{"compound": "HfO₂ (amorphous, 6.7 surface F per nm²)", "system": "N atom (bonded to 3 H, and to Hf of the surface; donating an H bond to F) of intact adsorbed NH3, surface coverage 0.84 nm⁻²", "method": "r²SCAN ΔSCF on r²SCAN+rVV10 geometries", "remark": "its lab check passed, but had no case like this; one small patch, and a learned potential made the glass; the surface is metastable, as it has a lower form; a bond of the surface opens", "N 1s binding energy (referenced to the vacuum level of the adsorbate-free surface, calibrated to one measured line) [eV]": 406.39}